DFT results

formula	space group	system	experiment	theory	remark	result
layered LiRhO2	R-3m	element: Li	-	r²SCAN, harmonic	-	frequency of the lowest-lying optic mode at the Brillouin-zone centre (r²SCAN, imaginary taken as negative) 153 1/cm; frequency of the top phonon branch at Γ at the r2SCAN level, ignoring LO-TO splitting 523 1/cm; lowest r2SCAN phonon frequency at zone-boundary points q = G/2 (negative if imaginary) 60 1/cm; r2SCAN imaginary soft-mode frequency (most negative value, 0 if none) 0 1/cm; phonon cutoff frequency from r2SCAN 627 1/cm; average phonon frequency ⟨ω⟩ calculated with r2SCAN 359 1/cm
Ba₂TiSnO₆	P4mm	-	-	r2SCAN	-	mass per unit volume 6.58 g/cm³; energy relative to the most stable decomposition products -2 meV/atom; cohesive energy 5.85 eV atom⁻¹
lithium gallium sulfide (LiGaS₂)	I4̄2d	-	-	PBEsol	-	formation energy -1.04 eV atom⁻¹
NaBiSe2	C2/c	-	-	r2SCAN	without LO-TO splitting	highest Γ-point phonon frequency 170 1/cm
ScTeBr	P2₁/m	-	-	r²SCAN+D4	-	mass per unit volume 4.49 g/cm³; energy relative to the most stable decomposition products 38 meV/atom
lithium carbodiimide (Li₂CN₂)	I4/mmm	-	density 1.51 g/cm³ (tetragonal)	r2SCAN	-	mass per unit volume 1.54 g/cm³; energy relative to the most stable decomposition products -366 meV/atom; cohesive energy 4.83 eV atom⁻¹
ThCu2Si2	I4/mmm	-	-	r²SCAN+rVV10	-	mass per unit volume 8.42 g/cm³; energy relative to the most stable decomposition products -83 meV/atom; cohesive energy 5.46 eV atom⁻¹; density of states at the Fermi level 0.26 per eV per atom
KCd(CO₃)F	P6̄m2	-	-	r2SCAN	-	formation energy -1.91 eV atom⁻¹